Crystal, Symmetry, Functional, Result
rhombohedral AgMnF3, "R3, No. 146", r²SCAN, computed min. direct gap 0.61 eV
orthorhombic Sr3PbH2, "Cmcm, No. 63", r2SCANh, computed min. direct gap 0.74 eV; mass density 4.75 g cm⁻³; formation energy ΔE_cp relative to the most competing phases -2 meV atom⁻¹